First-principles data

Compound & Space group & Case & Theory & Result \\
\hline
ScSbO4 & Cmmm & - & r2SCAN meta-GGA & mean lattice thermal conductivity with one isotope of each element at 300 K by the Boltzmann equation in r2SCAN 35.12 W/(m K); share of the heat-carrying phonons' scattering that is by four-phonon collisions at 300 K by the Boltzmann equation in r2SCAN 4 %; rise in the lattice thermal conductivity in r2SCAN at 300 K with one isotope of each element 0.6 % \\
cadmium metagermanate perovskite & - & - & r2SCAN meta-GGA & mean lattice thermal conductivity with one isotope of each element at 300 K by the Boltzmann equation in r2SCAN 7.10 W/(m K); share of the heat-carrying phonons' scattering that is by four-phonon collisions at 300 K by the Boltzmann equation in r2SCAN 7 % \\
Ga1 N3 Sr3 & P6$_{3}$/m & - & r2SCAN meta-GGA & mean lattice thermal conductivity with one isotope of each element at 300 K by the Boltzmann equation in r2SCAN 5.22 W/(m K); share of the heat-carrying phonons' scattering that is by four-phonon collisions at 300 K by the Boltzmann equation in r2SCAN 5 % \\
Pd1 Pt2 S6 & R-3m & temperature: 300 & r2SCAN+rVV10 & mean lattice thermal conductivity with one isotope of each element at 300 K by the Boltzmann equation in r2SCAN 87.84 W/(m K); mean width of the phonons, as a share of their frequency, in r2SCAN with dispersion forces at 300 K 0.3 %; share of the lattice thermal conductivity that is tunnelling between modes at 300 K by the Boltzmann equation in r2SCAN 0.0 %; share of the heat-carrying phonons' scattering that is by four-phonon collisions at 300 K by the Boltzmann equation in r2SCAN 6 %; free path beyond which half of the heat is carried at 300 K by the Boltzmann equation in r2SCAN 203.9 nm \\
pyroxene-type BiGaO$_{3}$ & - & - & r2SCAN meta-GGA & mean lattice thermal conductivity with one isotope of each element at 300 K by the Boltzmann equation in r2SCAN 2.89 W/(m K); share of the heat-carrying phonons' scattering that is by four-phonon collisions at 300 K by the Boltzmann equation in r2SCAN 12 % \\
Cl3 Nb1 S3 Ta2 & P3m1 & temperature: 300 & r2SCAN+rVV10 & mean lattice thermal conductivity with one isotope of each element at 300 K by the Boltzmann equation in r2SCAN 49.29 W/(m K); mean width of the phonons, as a share of their frequency, in r2SCAN with dispersion forces at 300 K 0.3 %; share of the heat-carrying phonons' scattering that is by four-phonon collisions at 300 K by the Boltzmann equation in r2SCAN 3 %; free path beyond which half of the heat is carried at 300 K by the Boltzmann equation in r2SCAN 138.0 nm \\
ZnSc$_{2}$S$_{4}$ thiospinel & - & - & r2SCAN meta-GGA & mean lattice thermal conductivity with one isotope of each element at 300 K by the Boltzmann equation in r2SCAN 9.11 W/(m K); share of the heat-carrying phonons' scattering that is by four-phonon collisions at 300 K by the Boltzmann equation in r2SCAN 6 %; share of the lattice thermal conductivity in r2SCAN at 300 K that is left in grains of 50 nm 37 % \\
Hf1 N2 Se1 Zr1 & P-3m1 & temperature: 300 & r2SCAN meta-GGA & mean lattice thermal conductivity with one isotope of each element at 300 K by the Boltzmann equation in r2SCAN 14.11 W/(m K); share of the heat-carrying phonons' scattering that is by four-phonon collisions at 300 K by the Boltzmann equation in r2SCAN 5 %; free path beyond which half of the heat is carried at 300 K by the Boltzmann equation in r2SCAN 36.1 nm \\
O6 Sb1 Sr2 Y1 & P2$_{1}$/c & - & r2SCAN meta-GGA & mean lattice thermal conductivity with one isotope of each element at 300 K by the Boltzmann equation in r2SCAN 3.39 W/(m K); share of the heat-carrying phonons' scattering that is by four-phonon collisions at 300 K by the Boltzmann equation in r2SCAN 10 % \\
wolframite-type indium niobate & - & - & r2SCAN meta-GGA & mean lattice thermal conductivity with one isotope of each element at 300 K by the Boltzmann equation in r2SCAN 9.78 W/(m K); share of the heat-carrying phonons' scattering that is by four-phonon collisions at 300 K by the Boltzmann equation in r2SCAN 4 % \\
La2 O5 Re1 & I4/m & - & r2SCAN meta-GGA & mean lattice thermal conductivity with one isotope of each element at 300 K by the Boltzmann equation in r2SCAN 6.12 W/(m K); share of the heat-carrying phonons' scattering that is by four-phonon collisions at 300 K by the Boltzmann equation in r2SCAN 4 % \\